{"compound": "tetragonal tungsten digermanide", "space_group": "I4/mmm", "system": "under biaxial strain of -0.5% in the (100) plane", "method": "CHGNet 0.3.0 (machine-learned potential)", "E_strained − E_unstrained [meV per atom]": 0.388, "average in-plane normal stress (+ tensile, − compressive) [GPa]": -0.751}
{"compound": "LiSbSe2", "space_group": "I41/amd", "system": "+1.5% biaxial strain in the (100) plane", "method": "PBEsol", "E_strained − E_unstrained [meV per atom]": 3.534, "average in-plane normal stress (+ tensile, − compressive) [GPa]": 1.661}
{"compound": "trigonal Al3PAsSb", "space_group": "P3m1", "system": "-4.5% (0001) biaxial strain, out-of-plane dimension fixed", "method": "PET-MAD-S 1.6 (machine-learned potential)", "E_strained − E_unstrained [meV per atom]": 51.76, "average in-plane normal stress (+ tensile, − compressive) [GPa]": -8.395}
{"compound": "ZrNbC2", "space_group": "R-3m", "system": "-1.5% uniaxial strain along [0001]", "method": "PET-MAD-S 1.6 (machine-learned potential)", "E_strained − E_unstrained [meV per atom]": 3.222, "σ (uniaxial, tension positive) [GPa]": -5.601}
{"compound": "cubic GaV6Ge", "space_group": "Pm-3", "system": "under biaxial strain of -1% in the (001) plane", "method": "MACE-MPA-0 (machine-learned potential)", "E_strained − E_unstrained [meV per atom]": 1.821, "average in-plane normal stress (+ tensile, − compressive) [GPa]": -2.428}
{"compound": "RuAl2", "space_group": "I4/mmm", "system": "+1% biaxial strain in the (001) plane", "method": "MACE-MPA-0 (machine-learned potential)", "E_strained − E_unstrained [meV per atom]": 2.667, "average in-plane normal stress (+ tensile, − compressive) [GPa]": 3.038}
{"compound": "trigonal Mg2CaAs2", "space_group": "P-3m1", "system": "under biaxial strain of +1.6% in the (0001) plane", "method": "PBEsol", "E_strained − E_unstrained [meV per atom]": 4.370, "average in-plane normal stress (+ tensile, − compressive) [GPa]": 1.888}
{"compound": "rhombohedral AgBiSe2", "space_group": "R-3m", "system": "+2.4% biaxial strain in the (11-20) plane, other dimensions held", "method": "PBEsol", "E_strained − E_unstrained [meV per atom]": 11.73, "average in-plane normal stress (+ tensile, − compressive) [GPa]": 3.009}
{"compound": "alpha-Ga2O3", "space_group": "R-3c", "system": "-0.5% biaxial strain in the (11-20) plane", "method": "PET-OMat-S (machine-learned potential)", "E_strained − E_unstrained [meV per atom]": 0.526, "average in-plane normal stress (+ tensile, − compressive) [GPa]": -1.698}
{"compound": "hexagonal MoWSe4", "space_group": "P-6m2", "system": "under biaxial strain of +3% in the (0001) plane", "method": "PBE+D3(BJ)", "E_strained − E_unstrained [meV per atom]": 23.14, "average in-plane normal stress (+ tensile, − compressive) [GPa]": 6.133}
{"compound": "monoclinic Hg2Cd3S2Te3", "space_group": "Cm", "system": "under biaxial strain of -3% in the (001) plane", "method": "PET-OMat-S (machine-learned potential)", "E_strained − E_unstrained [meV per atom]": 8.019, "average in-plane normal stress (+ tensile, − compressive) [GPa]": -1.365}
{"compound": "rhombohedral lead titanium oxide", "space_group": "R3m", "system": "+2% axial strain along [0001] at fixed cross-section", "method": "PBEsol", "E_strained − E_unstrained [meV per atom]": 2.521, "σ (uniaxial, tension positive) [GPa]": 3.642}
{"compound": "rhombohedral HfZnO3", "space_group": "R3c", "system": "under biaxial strain of +2% in the (11-20) plane", "method": "SevenNet-l3i5 (machine-learned potential)", "E_strained − E_unstrained [meV per atom]": 7.103, "average in-plane normal stress (+ tensile, − compressive) [GPa]": 4.590}
{"compound": "MoWS4", "system": "2D sheet, uniaxially strained by +3.2% along a shortest lattice vector, transverse dimensions unchanged", "method": "revPBE", "E_strained − E_unstrained [meV per atom]": 11.22, "in-plane uniaxial stress (+ tensile, − compressive) [N/m]": 3.797}
{"compound": "B20 NiSi", "space_group": "P213", "system": "-1% uniaxial strain along [001]", "method": "PET-OMat-S (machine-learned potential)", "E_strained − E_unstrained [meV per atom]": 0.232, "σ (uniaxial, tension positive) [GPa]": -0.785}
{"compound": "orthorhombic Ru2Cl5Br", "space_group": "Amm2", "system": "under biaxial strain of +3% in the (001) plane", "method": "PBE+D3(BJ)", "remark": "doubtful", "E_strained − E_unstrained [meV per atom]": 8.084}
{"compound": "Hf3TiSe8", "system": "sheet, +1% uniaxial strain in its plane, at right angles to a shortest lattice vector", "method": "PBE", "E_strained − E_unstrained [meV per atom]": 0.815, "in-plane uniaxial stress (+ tensile, − compressive) [N/m]": 0.655}
{"compound": "SnSi3Ge4", "space_group": "P-43m", "system": "-1% biaxial strain in the (001) plane", "method": "PBE", "E_strained − E_unstrained [meV per atom]": 1.894, "average in-plane normal stress (+ tensile, − compressive) [GPa]": -1.285}
{"compound": "monoclinic Al4W", "space_group": "Cm", "system": "under biaxial strain of +0.5% in the (010) plane", "method": "PET-OMat-S (machine-learned potential)", "E_strained − E_unstrained [meV per atom]": 0.630, "average in-plane normal stress (+ tensile, − compressive) [GPa]": 1.240}
{"compound": "monoclinic Fe3Ru3La2Si4", "space_group": "P2/m", "system": "uniaxial [010] strain of -0.5%", "method": "MACE-MPA-0 (machine-learned potential)", "E_strained − E_unstrained [meV per atom]": 0.125, "σ (uniaxial, tension positive) [GPa]": -0.469}
{"compound": "orthorhombic GaIn3Te2Se2", "space_group": "F222", "system": "uniaxial [001] strain of +2%", "method": "PBEsol", "E_strained − E_unstrained [meV per atom]": 1.147, "σ (uniaxial, tension positive) [GPa]": 0.806}
{"compound": "orthorhombic SnGeSc2Sb2S8", "space_group": "C222", "system": "under biaxial strain of +3% in the (001) plane", "method": "PBEsol", "E_strained − E_unstrained [meV per atom]": 11.42, "average in-plane normal stress (+ tensile, − compressive) [GPa]": 2.716}
{"compound": "orthorhombic NiCoFe2B2", "space_group": "Fmm2", "system": "under biaxial strain of +0.75% in the (001) plane", "method": "PET-OMat-S (machine-learned potential)", "E_strained − E_unstrained [meV per atom]": 1.242, "average in-plane normal stress (+ tensile, − compressive) [GPa]": 2.987}
{"compound": "monoclinic BiAgO2", "space_group": "C2/m", "system": "+2.4% axial strain along [001] at fixed cross-section", "method": "PET-OMat-S (machine-learned potential)", "E_strained − E_unstrained [meV per atom]": 1.902, "σ (uniaxial, tension positive) [GPa]": 1.161}
{"compound": "tetragonal InSc4Y2N7", "space_group": "I4mm", "system": "+0.75% [100]/[001] shear strain", "method": "PBEsol", "E_strained − E_unstrained [meV per atom]": 0.287, "shear stress component [GPa]": 0.998}
{"compound": "trigonal PbSiC2", "space_group": "P3m1", "system": "under biaxial strain of -2% in the (0001) plane", "method": "PBE", "E_strained − E_unstrained [meV per atom]": 12.50, "average in-plane normal stress (+ tensile, − compressive) [GPa]": -7.145}
{"compound": "zincblende indium(III) phosphide", "system": "under biaxial strain of +2.4% in the (001) plane", "method": "SevenNet-l3i5+D3(BJ) (machine-learned potential)", "E_strained − E_unstrained [meV per atom]": 10.58, "average in-plane normal stress (+ tensile, − compressive) [GPa]": 2.685}
{"compound": "Ge7Si", "space_group": "Cmm2", "system": "+2% biaxial strain in the (001) plane", "method": "PBE", "E_strained − E_unstrained [meV per atom]": 8.317, "average in-plane normal stress (+ tensile, − compressive) [GPa]": 2.731}
{"compound": "hexagonal MoWS2Se2", "space_group": "P-6m2", "system": "under biaxial strain of -3% in the (0001) plane", "method": "PBE+D3(BJ)", "E_strained − E_unstrained [meV per atom]": 29.46, "average in-plane normal stress (+ tensile, − compressive) [GPa]": -8.768}
{"compound": "orthorhombic NiCu4La", "space_group": "Cmmm", "system": "under biaxial strain of -3% in the (001) plane", "method": "CHGNet 0.3.0 (machine-learned potential)", "E_strained − E_unstrained [meV per atom]": 12.69, "average in-plane normal stress (+ tensile, − compressive) [GPa]": -4.577}
{"compound": "ReO3-type tungstic oxide", "system": "under biaxial strain of +0.8% in the (111) plane", "method": "PET-OMAD-S (machine-learned potential)", "E_strained − E_unstrained [meV per atom]": 1.565, "average in-plane normal stress (+ tensile, − compressive) [GPa]": 2.281}
{"compound": "tetragonal chromium monoxide", "space_group": "P42/mmc", "system": "under biaxial strain of -1.6% in the (001) plane", "method": "CHGNet 0.3.0 (machine-learned potential)", "E_strained − E_unstrained [meV per atom]": 2.796, "average in-plane normal stress (+ tensile, − compressive) [GPa]": -2.244}